Simulation summary

| Crystal | Space group | Case | Functional | E_ads(Cl) (MLIP relaxation and energy) [eV] | MLIP adsorption energy of OH (MLIP-relaxed structure) [eV] | MLP-predicted E_ad of Cl minus that of OH on the MLP-relaxed structure [eV] |
|---|---|---|---|---|---|---|
| Heusler Cu2TiIn | Fm-3m | (110) surface | learned potential, on a structure that it relaxed and DFT didn't | -2.12 | -1.30 | -0.81 |
| rhombohedral Ti3Mg4C2(0001) surface | R-3m | - | PET-MAD, on a structure that it relaxed and DFT didn't | -2.36 | -2.04 | -0.32 |
| Ti3SiC2 | P63/mmc | (0001) surface | PET-MAD, on a structure that it relaxed and DFT didn't | -3.65 | -3.04 | -0.60 |
| cubic Al2RuNi(110) surface | Fm-3m | - | learned potential, on a structure that it relaxed and DFT didn't | -1.32 | -0.91 | -0.41 |
| B2 TiCo | Pm-3m | (110) surface | PET-MAD, on a structure that it relaxed and DFT didn't | -2.35 | -1.98 | -0.38 |
| trigonal CdTi3Mg2C2(0001) surface | P3m1 | - | PET-MAD, on a structure that it relaxed and DFT didn't | -1.86 | -1.76 | -0.10 |